Computed values

We ran HSE on substitutional Mn on the In site (MnIn) in ZB indium(III) phosphide (charge -1, spin 5/2, about Td symmetry, nucleus: In with 4 P at 2.54 to 2.57 Å, 4.14 Å from the atom with the most spin, mean of 12 alike) (remark: the isotropic part lacks core polarization) and found that its smallest-magnitude principal value of the ¹¹⁵In hyperfine tensor is 18.6 MHz, its indium-115 hyperfine tensor eigenvalue with the second-largest absolute value is 18.8 MHz and its A(¹¹⁵In) principal value (largest in magnitude) is 21.1 MHz.
When substitutional Re on the Ga site (ReGa) in IGZO (InGaZnO4) in P2/m, monoclinic (Ga and Zn ordered in rows, charge +1, spin 3/2, about C1 symmetry, nucleus: In with 6 O at 2.14 to 2.24 Å, 3.64 Å from the atom with the most spin) is calculated with HSE (remark: the isotropic part lacks core polarization), the smallest-magnitude principal value of the ¹¹⁵In hyperfine tensor is 31.1 MHz, the indium-115 hyperfine tensor eigenvalue with the second-largest absolute value is 31.3 MHz and the A(¹¹⁵In) principal value (largest in magnitude) is 35.6 MHz.
We ran HSE on substitutional N on the O site next to substitutional Ti on the In site (NO–TiIn) in bixbyite indium(III) oxide in Ia-3, cubic (charge +1, spin 1/2, on the In site with 6 O at a mean 2.19 Å, about C1 symmetry, nucleus: In with 6 O at 2.11 to 2.27 Å, 4.18 Å from the atom with the most spin) (remark: this charge is never the stable one; the isotropic part lacks core polarization) and found that its smallest-magnitude principal value of the ¹¹⁵In hyperfine tensor is -13.0 MHz, its indium-115 hyperfine tensor eigenvalue with the second-largest absolute value is -15.7 MHz and its A(¹¹⁵In) principal value (largest in magnitude) is -16.0 MHz.